First-principles data

Crystal; Symmetry; Case; experiment; Method; Remark; Result
HgHfF6 (mercury hafnium fluoride); R-3; -; -; SevenNet-0+D3(BJ) (machine-learned potential); doubtful: it relaxed to a cell whose proportions differ from the given one's by over 8%; "Hill shear modulus 9.85 GPa; polycrystalline Young's modulus (Hill) 24.50 GPa; elastic stiffness constant C11 27.37 GPa; elastic stiffness constant C12 2.95 GPa; elastic stiffness constant C13 14.26 GPa; elastic stiffness constant C33 33.52 GPa"
SnSiO4; Cmmm; +3% biaxial strain parallel to (010); -; r²SCAN; -; "longest Si–neighbour distance in the first coordination sphere 1.894 angstrom; ε⊥ (normal to the (010) plane) -0.625 %"
Zn2Cd4Se2Te3S; P1; -; -; r²SCAN; -; theoretical direct gap Eg,dir 1.220 eV
Zn4S3Te; P3m1; -; -; PET-OMAD-S (machine-learned potential); -; "elastic stiffness constant C44 25.12 GPa; VRH Poisson's ratio 0.308; longitudinal sound velocity vl (polycrystalline) 4.726 km s⁻¹; transverse acoustic velocity vT in polycrystalline form 2.491 km s⁻¹; Debye temperature from elastic constants 299.3 K"
CaIrO3-type MgSiO3; -; +2% [010] uniaxial strain, lateral dimensions fixed; unstrained MgSiO3 (enstatite, Pbca): band gap 8.8 eV (300 K, normal-incidence specular reflectance); RS-DDH; -; theoretical direct gap Eg,dir 8.029 eV
Ca2Rh3As (calcium rhodium arsenide); R-3m; -; -; r²SCAN; -; "length of lattice vector a 5.523 angstrom; length of lattice vector c 11.92 angstrom; volumetric mass density 7.335 g/cm3; average nearest-neighbor distance ⟨dNN⟩ 2.674 angstrom"
Al4InP4As; R3m; -; -; PBEsol; -; theoretical direct gap Eg,dir 1.929 eV
BiSrS2Cl; C2/m; -; -; EV93; -; "average electronic part of the relative permittivity 4.914; polarization-averaged long-wavelength refractive index 2.217"